Compound; Space group; Functional; Result
NaLiCaBr4; Imma; r²SCAN+rVV10; "minimum lithium–bromine bond distance d_min 2.52 Å; minimum calcium–bromine bond distance d_min 2.86 Å; minimum sodium–bromine bond distance d_min 2.90 Å"
V2O3F3; P1; r²SCAN+U; "minimum vanadium–oxygen bond distance d_min 1.61 Å; minimum vanadium–fluorine bond distance d_min 1.89 Å"
GaCl3; C2/m; r²SCAN+rVV10; minimum gallium–chlorine bond distance d_min 2.11 Å
TaO2(OH); P1; DFT (r2SCAN); "minimum oxygen–hydrogen bond distance d_min 0.98 Å; minimum tantalum–oxygen bond distance d_min 1.84 Å"
Sc5MgIr6; Immm; DFT (r2SCAN); "minimum scandium–iridium bond distance d_min 2.73 Å; minimum magnesium–iridium bond distance d_min 2.77 Å"
LiNiP; Pnma; DFT (r2SCAN); "minimum nickel–phosphorus bond distance d_min 2.23 Å; minimum lithium–phosphorus bond distance d_min 2.58 Å"
FeAgGa; P4/nmm; DFT (r2SCAN); "NN Fe–Fe separation 2.47 Å; minimum iron–gallium bond distance d_min 2.53 Å; minimum silver–gallium bond distance d_min 2.79 Å"
BaCrV2O8; P-3m1; r²SCAN+U; "minimum vanadium–oxygen bond distance d_min 1.65 Å; minimum chromium–oxygen bond distance d_min 1.88 Å; minimum barium–oxygen bond distance d_min 2.81 Å"